Computed values

Q: What does PBEsol on r²SCAN geometries give for an extra Na atom in amorphous MgSiO3 (charge +1, mean over cells) (remark: not checked against measurements; a learned potential made the glass)?
A: The E$_m$ for migration 10 Å away from the lowest-energy site is 2.17 eV.

Task: estimate the transition-state theory on r²SCAN+rVV10 result for the reaction Mo(MeCp)(CO)2(NO) → Mo(MeCp)(CO)(NO)* + CO (Mo(MeCp)(CO)2(NO) = dicarbonyl(methylcyclopentadienyl)(nitrosyl)molybdenum) at a full inhibitor layer of acetic acid (bound by AcOH + OH* → C2H3O2* + H2O; 5.4 per nm²), less one molecule per cell, on OH-terminated amorphous Al$_2$O$_3$ (7.2 OH nm⁻²) (supercell area 1.11 nm², p$_{gas}$ = 10 Pa) (remark: not checked against measurements; one patch of a glass that a learned potential made; the reference layer relaxed to a lower form; the slab has a lower form; with estimated vibrations).
Answer: log10 of net reaction events per site per second at 150 °C, disregarding competing reactions -28.0, log10 of net reaction events per site per second at 250 °C, disregarding competing reactions -23.2 and log10 of net reaction events per site per second at 350 °C, disregarding competing reactions -19.9

Q: What does rev-vdW-DF2 give for AsH$_3$/Ir(111), clean surface (coverage 0.98 per nm², reacted: split into As (on Ir) and 3 × H (on Ir), 3 As-H bonds opened) (remark: the same calculation in r2SCAN+rVV10 missed its lab check; other products may be lower)?
A: The E$_{ads}$ for reactive adsorption from the gas phase (negative if exothermic) is -3.66 eV.

Q: What does r²SCAN+rVV10 give for an MFM capacitor at 0 V (ferroelectric: tetragonal P4mm KNbO$_3$ (001), both electrodes: Pt (001)) (17 cation planes thick, ending in NbO2, fcc Pt strained to fit the film, abrupt single-domain model) (remark: this method missed its lab check; sensitive to the k-mesh; carriers spilled into the film in r2SCAN+rVV10, so barriers and fields reflect a pinned band edge, not the interface; includes any change in the interface's bonding)?
A: The electron barrier with polarization pointing away from the electrode minus that with it pointing toward the electrode is 0.52 eV, the change in electron barrier height on polarisation reversal (away from the electrode minus towards it, rescaled to a thick film) is 0.67 eV and the effective screening length λ$_{eff}$ is 0.079 Å.

Task: estimate the LC-ωPBE-D3(BJ)/SMD//B3LYP-D4 with no outer waters and a literature proton hydration energy result for the aqueous half-reaction [FeCl3(H2O)3] + e⁻ ⇌ [FeCl3(H2O)2]⁻ + H2O (remark: the same calculation in ωB97M-V/SMD missed its lab check; the method's mean absolute error on like measurements is 0.44 V).
Answer: E°_red (vs. SHE) 1.04 V

Q: What does BEEF-vdW on rescaled rev-vdW-DF2 geometries give for outward diffusion of N at the Ru(10-10) surface (1.4 N atoms/nm², from its most stable site 2.15 to 4.3 Å deep to that up to 2.15 Å deep)?
A: The overall electronic energy barrier (w/o ZPVE) is 1.17 eV.

Task: estimate the scalar-relativistic Hartree-Fock result for a two-atom system of uncharged Rh and Sb in free space (lowest electronic state found, head-on collision, vs. center-of-mass energy) (remark: not checked against measurements).
Answer: classical turning point at 3 eV 2.024 Å, classical turning point at 10 eV 1.766 Å, classical turning point at 30 eV 1.516 Å, classical turning point at 100 eV 1.232 Å, classical turning point at 300 eV 0.970 Å and classical turning point at 1000 eV 0.714 Å

Task: estimate the HSE06 result for diffusion of aluminum-site boron via aluminum vacancies in AlN (path: the lowest for long-range travel within one plane, charge -3) (remark: not checked against measurements).
Answer: migration energy 1.96 eV